With r²SCAN, we obtain for substitutional W (on Si) at the (011) twin interface in Strukturbericht C54 TiSi2 (3.53 solutes/nm², a < b < c setting) a minimum W-Si distance of 2.45 Å, a minimum W-Ti distance of 2.57 Å, a W solute Bader net charge of -0.31 e and a Δδn (normal expansion, relative to clean GB) of 0.15 Å. Calculations on WSi2 (I4/mmm) (C11b structure, in tension along [110], other stresses relaxed) with r²SCAN (remark: past the first instability in r2SCAN) yield a minimum W–Si distance at maximum stress among atoms that are neighbors in the unstrained crystal of 2.56 Å, a longest W-Si distance at maximum stress among pairs that are neighbours in the undeformed lattice of 3.06 Å, a min. Si-Si distance at max. stress (neighbors defined at zero strain) of 2.54 Å and a max. Si-Si interatomic distance at max. stress (zero-strain neighbor list) of 3.07 Å.